Mg₂RuGe₂ in No. 12 | r2SCAN | unscreened plasma energy of free electrons 3.46 eV | least unscreened plasma energy over polarisations 2.94 eV | lowest plasmon 16.76 eV | sunlight absorbed by an opaque piece 47 % | daylight through a 10 nm film 30 % | width of hyperbolic range 0.00 eV
Sc5Rh4Cu in P4/mmm | r2SCAN | plasma frequency 4.42 eV | rms Fermi velocity 5.85 ×10⁵ m/s | resistivity times mean free path 15.6 ×10⁻¹⁶ Ω m² | lowest plasma frequency 4.26 eV | highest plasma frequency 4.71 eV | resistivity times mean free path along best axis 14.4 ×10⁻¹⁶ Ω m²
C4H4CdN10 in Pbcn | r2SCAN+rVV10 shifted to the HSE06 gap | refractive index at long wavelengths 2.33 | electronic permittivity 5.45 | refractive index at 589 nm 5.56 | birefringence at long wavelengths 0.136 | birefringence at 589 nm 2.877 | onset of direct absorption at 1 per μm 1.77 eV
Y4MgZn2Ga in R-3m | r2SCAN | resistivity times mean free path along worst axis 21.3 ×10⁻¹⁶ Ω m²